Simulation summary

When defect stannite ZnIn2Se4 [I-42m] is calculated with r²SCAN+rVV10 (remark: without LO-TO splitting), the highest zone-center phonon frequency is 228 cm⁻¹.